formula, symmetry, system, functional, remark, result, expt.
BaMnTaN₃, C2/c, -, r2SCAN meta-GGA, -, theoretical density 7.83 g/cm3; energy above the convex hull of competing phases -2 meV/atom; cohesive energy (E_coh) 5.71 eV atom⁻¹, -
NaNiO2, C2/c, -, r2SCAN+U, -, formation energy per atom -1.34 eV atom⁻¹, -
Sr₃In₂N₄, C2/c, spin-restricted, r2SCAN meta-GGA, -, calculated VBM–CBM gap 1.23 eV, -
Th₂TiWN₆, Fm3̄m, -, HSE06 hybrid DFT, -, calculated VBM–CBM gap 0.46 eV, -
Ir₂SiO₆, P2₁, -, r2SCAN meta-GGA, -, cell volume per atom 9.8 Å³/atom, -
fluorite-type BaCl₂(1 1 1) slab, -, -, r2SCAN+rVV10, -, E_surf 0.29 J m⁻², -
Ni₄Pd₃Cu, P4/mmm, reaction: uptake_O2, "the RPA on a reaction (on r2SCAN's orbitals, with some energies from r2SCAN)", from its rivals, RPA-calculated energy liberated on incorporation of O₂ 4.42 eV per molecule, -
NaMg₄, I4/m, -, r2SCAN meta-GGA, -, magnetization M 0.00 μB per atom, -
MnGeS₃, P2₁/m, -, r2SCAN+rVV10, -, formation energy per atom -0.60 eV atom⁻¹, -
Co3Ge, P63/mmc, -, r2SCAN meta-GGA, -, formation energy per atom 0.07 eV atom⁻¹, -
BaIn, Cmcm, -, GGA-PBEsol, -, formation energy per atom -0.42 eV atom⁻¹, -
NiIn₂O₅, Pnma, -, r2SCAN+U, -, theoretical density 6.87 g/cm3; energy above the convex hull of competing phases 130 meV/atom, -
AgAlTi₂O₆, P3̄m1, -, r2SCAN meta-GGA, -, theoretical density 5.13 g/cm3; energy above the convex hull of competing phases 266 meV/atom; cohesive energy (E_coh) 5.89 eV atom⁻¹, -
AgOF, P1̄, -, r2SCAN meta-GGA, not an altermagnet, maximum spin polarization of the current over all directions 0.00 %; largest altermagnetic band splitting 0.00 eV; average altermagnetic (AM) splitting of opposite-spin bands 0.000 eV, -
spinel CdCr2S4, Fd-3m, -, r2SCAN meta-GGA, -, theoretical density 4.21 g/cm3; energy above the convex hull of competing phases -38 meV/atom; cohesive energy (E_coh) 3.85 eV atom⁻¹, "density 4.259 g/cm³ (spinel, theoretical full density)"
MnRuCu3As, Pmc21, -, r2SCAN meta-GGA, -, theoretical density 8.85 g/cm3; energy above the convex hull of competing phases 49 meV/atom; cohesive energy (E_coh) 4.16 eV atom⁻¹; DOS(EF) 0.28 per eV per atom, -